crystal & space group & system & functional & remark & result \\
\hline
an N vacancy near the interface of Si3N4 on the polar faces of Al0.25Ga0.75N & - & 2.3 Å into the amorphous Si3N4 from interface 2, the N face, (000-1), of Al0.25Ga0.75N against Si3N4, at a site bonded to 3 Si & HSE & one site in one model & total spin moment in charge state +3 0.00 μB; shortest Si-Si distance across the vacancy in charge state +3 2.42 Å \\
(0001) surface of graphite & - & one impact of a neutral 14 eV Ar atom, incidence angle 60° from the surface normal, impact parameters 1.42 and 1.17 Å to two top-layer C atoms, slab at 0 K, at peak force on the projectile & RPBE on r²SCAN geometries & not checked against measurements; one trajectory, not a mean & potential energy V (zero for the slab at rest with the projectile far away) 3.29 eV \\
cyclo-CH(SiCl3)CHCHCHCH adsorbed on the Co/Si-terminated CoSi2(110) surface & - & - & RPBE//rev-vdW-DF2 & the same calculation in rev-vdW-DF2 missed its lab check & adsorption energy (negative values indicate binding) 0.01 eV; formation energy (gas-phase reference states: HCl, SiH4, CH4, H2) 4.52 eV \\
gaseous Nb(NtBu)(OH)3⁺ & - & doublet, cation of: (tert-butylimido)trihydroxoniobium & ωB97X-D3(BJ) & - & θ_max(O–Nb–O) 116 deg \\
Cu(acac) adsorbed on Cu(111) & - & acac: acetylacetonate & rev-vdW-DF2 & - & nearest-neighbor distance from adsorbate Cu to surface Cu 2.40 Å; smallest bond length between O of the adsorbate and Cu of the surface 2.10 Å; maximum C–C bond distance in the adsorbate 1.51 Å; d_max(Cu-O) within the adsorbate 2.10 Å; d_max(C-O) within the adsorbate 1.29 Å \\
amorphous In-Ga-Zn oxide (In:Ga:Zn = 5:1:6) & - & O atom (bonded to 2 In and 2 Zn; 3.56 Å from the defect) at an O vacancy holding one H (charge +1; as H on metal; the missing O was bonded to 2 In and 2 Zn; nearest metals Zn at 2.0 Å, In at 2.3 Å, Zn at 2.4 Å, In at 2.5 Å and Zn at 2.9 Å) & r²SCAN & not checked against measurements; a learned potential made the glass; without the cell's charged background, about 0.2 eV higher per unit of positive charge; with the core hole its sign may differ & initial-state contribution to the O 1s binding energy shift from the average over O atoms in the defect-free film 0.29 eV; initial-state ΔBE(O 1s) vs. the same atom without the defect 0.14 eV \\
diamond cubic Si & Fd-3m & Ga on Si's site next to a vacancy of Si, charge 0, spin 1/2, about Cs symmetry, nucleus: Ga with 3 Si at 2.37 to 2.38 Å, part of the defect, 4.06 Å from the atom with the most spin & PBEsol on HSE06 geometries & rough, as it's sensitive to the k-mesh; the isotropic part lacks core polarization & gallium-69 contact hyperfine constant -3.90 MHz; anisotropic part (A∥ − a_iso)/2 of the ⁶⁹Ga hyperfine interaction 4.24 MHz \\
α-Al2O3 & R-3c & interstitial H next to interstitial O, in its lowest form at each charge & HSE & not checked against measurements & trace of the relaxation volume tensor for q = +1, EF at the VBM 11.1 Å3; relaxation volume ΔV_rel of the +1 charge state, Fermi energy at the conduction band edge 19.3 Å3; dΔE_f/dε for (001) in-plane biaxial strain (positive in tension), q = +1, εF = 0 at the VBM -226 meV/%; rate of change of the formation energy with uniaxial-stress tensile strain along [100], q = +1, Fermi energy at the valence band edge, lowest value over orientations -136 meV/%; max. dE_f/dε over orientations (uniaxial stress ∥ [100], tensile ε > 0, q = +1, EF = E_VBM) -10 meV/% \\
otherwise H-terminated Si(001)-(2×1) & - & reaction SiH2Cl2(g) → SiH2Cl* + Cl* (dissociative adsorption; SiH2Cl goes to the As atom and Cl to the Si atom) at the two atoms of one dimer (bare Si and bare As), surface supercell of 2.36 nm² & transition-state theory on HSE06-D3(BJ)//r²SCAN+rVV10 & r2SCAN+rVV10 missed its lab check on barriers; a barrierless path may exist; a lower path may exist & log10 k_ads→TS (k in s⁻¹) at 800 °C 9.1; log10 k_ads→TS (k in s⁻¹) at 1000 °C 9.6 \\
Zn2SnO4 (zinc tin oxide) & P4_122 & Mg interstitial defect & HSE06 + a hydrogenic model with r²SCAN's band mass & a lower state may be missing; the guest may have taken a host atom's site; the host's gap may be too narrow; this method missed its lab check & (+1/+2) CTL above the VBM 3.22 eV; (+1/+2) CTL below the CBM 0.11 eV \\
amorphous HfO2 surface with an OH density of 6.7 nm⁻² & - & reaction O-H* + Ru(EtCp)2 → O-Ru(EtCp)* + EtCpH (Ru(EtCp)2 = bis(ethylcyclopentadienyl)ruthenium) at a full inhibitor layer of bis(dimethylamino)dimethylsilane (bound by SiMe2(NMe2)2 + H* → SiC4H12N* + C2H7N; 1.7 per nm²), supercell area of 1.19 nm² & r²SCAN+rVV10 & not checked against measurements; a surface atom is drawn up, over an unknown barrier; one patch of a glass that a learned potential made & reaction energy from the separated reactants to the adsorbed products 2.45 eV \\
bare bixbyite Sc2O3(111) & - & reaction Sc* + TiCl4(g) → [1 Ti in Sc's place, with 1 Cl adsorbed]* + ScCl3(g) at a top Sc atom (originally bonded to 5 O), 1.67 nm² cell & rev-vdW-DF2//r²SCAN+rVV10 & not checked against measurements & reaction energy ΔE of the surface conversion -0.70 eV \\
CHC(O)CHCC(C)CC(a) → CCC(C)CCHC(C)O(a) + H(a) on the Ru(10-11) facet & - & - & rev-vdW-DF2 & this method missed its lab check & ETS − EIS, with the adsorbed reactant as initial state 0.63 eV \\
amorphous phase of In-Ga-Zn-O with 1:1:4 cation stoichiometry & - & O atom (bonded to 1 In, 1 Ga and 1 Zn at 1.82 to 2.21 Å), non-defective cell, melt-quench realization 2 & r²SCAN & such values missed their lab check; a learned potential made the glass & ¹⁷O quadrupole coupling constant (C_Q) 5.28 MHz; EFG asymmetry parameter η 0.60 \\
rutile SnO2 & P4_2/mnm & Li substitutional on Sn, defect charge -3, conc. 1E20 cm-3, w/o free-carrier scattering, directional avg. & PBEsol (partly with r²SCAN force constants) + T-matrix and Boltzmann transport & the same calculation in r2SCAN missed its lab check on dopants that give free carriers & lattice thermal conductivity at 300 K with defect scattering from the mass difference only 32.6 W/(m K) \\
organosilicate glass (SiCOH) in porous form (methyl:Si = 2:3, cell formula Si27C18O45H54) & - & one triplet O2 molecule, saddle-point configuration at one amorphous cell's bottleneck, nearest atom 2.96 Å from the bottleneck center in the gas-free matrix, minimum penetrant–matrix distance O–H 2.92 Å & r²SCAN+rVV10 & the glass is a bond-switching model; the search can miss sites where the gas takes an electron or reacts; a lower path may be missing; the top is approximate, as no saddle converged & highest harmonic vibrational wavenumber of the guest in the rigid glass 1640 1/cm; harmonic wavenumber ν̃ of the 2nd highest guest mode in a rigid glass matrix 50 1/cm; rigid-host harmonic frequency ω of guest mode 3 (in descending order of frequency) 50 1/cm; 4th highest harmonic vibrational wavenumber of the guest in the rigid glass 50 1/cm \\